La3Si2O (space group C2/c)
functional: r²SCAN
average partial charge on lanthanum by Bader partitioning: 1.49 e
average partial charge on silicon by Bader partitioning: -1.54 e
average partial charge on oxygen by Bader partitioning: -1.37 e

NiRh2Zn3 (space group P-3m1)
functional: r²SCAN
average partial charge on nickel by Bader partitioning: -0.10 e
average partial charge on rhodium by Bader partitioning: -0.55 e
average partial charge on zinc by Bader partitioning: 0.40 e

Rb4At3Br (space group Cmmm)
functional: r2SCAN+rVV10
average partial charge on rubidium by Bader partitioning: 0.82 e
average partial charge on astatine by Bader partitioning: -0.80 e
average partial charge on bromine by Bader partitioning: -0.86 e

C16H8Br2F4N2 (space group P-1)
functional: r2SCAN+rVV10
average partial charge on carbon by Bader partitioning: 0.28 e
average partial charge on hydrogen by Bader partitioning: 0.08 e
average partial charge on nitrogen by Bader partitioning: -1.29 e
average partial charge on bromine by Bader partitioning: 0.06 e
average partial charge on fluorine by Bader partitioning: -0.68 e